Computed values

compound & space group & case & method & remark & result \\
\hline
HfPt2S6 & P-31m & sheet, 2 layers & HSE06@PBE & - & electron affinity χ 4.5 eV \\
MgZn3O4 & Amm2 & neutral Mg interstitial, 32-atom cell, from the pure elements & PBEsol & - & E_f 0.1 eV \\
(100)-oriented YSc5N6 surface & C2/m & d_slab = 14.3 Å & LDA & doubtful & work function 3.6 eV \\
ZrGe2SiO8 & Pmmm & - & r²SCAN & - & average volume per atom 10 Å³/atom \\
FeGa3 & P42/mnm & (001) surface, 16.4 Å film & AM05 & doubtful: it includes the strain energy of another functional's geometry & E_surf 2.0 J m-2 \\
(010)-oriented Ni2GeSi surface & P21/m & d_slab = 10.1 Å & PW91 & - & density of states within about 0.2 eV of the Fermi energy 0.366 states/eV per atom \\
3R graphite (C) & - & C(i) (q = 0), 32-site supercell, all Δμ = 0 relative to the elemental phases & AIREBO (force field) & doubtful: it includes the strain energy of another functional's geometry & E_f 5.9 eV \\
SiAl7 & P4/mmm & Va(Al) (q = 0) (site 1 of 3), periodic cell with 32 atoms & PBE & - & density of states within about 0.4 eV of the Fermi energy 0.396 states/eV per atom \\
TiCrN2 & P4/mmm & Va(Cr) (q = 0), periodic cell with 32 atoms & PBE & - & avg. 1NN radial relaxation around the defect (+ outward, − inward) 0.075 Å; largest host-atom relaxation distance 0.089 Å \\
YCo3Ni2 & Cmmm & - & revPBE & - & net magnetic moment μ 0.8 μ_B/atom \\
LaBC & I4mm & (100) surface, 9.9 Å film & PBEsol & - & calculated minimum vertical band gap 0.476 eV \\
InGaAl3As5 & Imm2 & - & PBEsol & - & bulk modulus B 68 GPa \\